Computed values

HSE run on Pd7ScGe2 (1 0 0) surface [I4/mmm], 4.0 Å film (remark: doubtful: it includes the strain energy of another functional's geometry) finished: surface energy σ = 1.40 J/m2
r²SCAN run on Co3PtNi3 [P63/m], (0001) surface, 8.2 Å film finished: calculated energy band gap = 0.00 eV
PET-OMAD-S (machine-learned potential) run on ordered CsI0.5Br1.5 [Cm] finished: Debye temperature from elastic constants = 85.45 K
r²SCAN+rVV10 run on FeMn3BC3 [Pm] finished: mean atomic volume = 8.7 Å^3/atom
HISS run on CuSc3O [Cmcm] finished: mean density of states in a window of roughly ±0.2 eV centred on E_F = 0.644 states/eV per atom
LDA run on TiTe [P4/nmm] finished: mean density of states in a window of roughly ±0.2 eV centred on E_F = 0.771 states/eV per atom, mean Fermi speed = 2.189 10⁵ m/s
PET-OMat-S (machine-learned potential) run on Pt3RuY4 [P4/mmm] finished: lowest q = 0 optical phonon frequency ν_opt (minus sign if imaginary) = 40.74 cm^-1
GGA-PBEsol run on RhAg7 [Fm-3m], neutral Ag-on-Rh antisite, 32-atom cell, Ag-rich finished: energy of formation = -0.12 eV
HSE run on Mo3Nb5 [P4/mmm], neutral point defect V_Mo (site 2 of 2), 32-atom cell finished: mean density of states in a window of roughly ±0.4 eV centred on E_F = 0.728 states/eV per atom
LDA run on vanadium(III) oxyfluoride (VOF) [Pnma], (1 0 0) face, 10.5 Å film finished: largest local magnetic moment (spin contribution) = 1.928 μB
GGA-PBEsol run on CdDy (1 1 0) surface [Pm-3m], 5.3 Å film finished: total magnetic moment per atom = 2.36 μ_B/atom
r²SCAN+SOC run on PdGa3 [Cmcm], (100) surface, 5.1 Å film finished: workfunction = 4.30 eV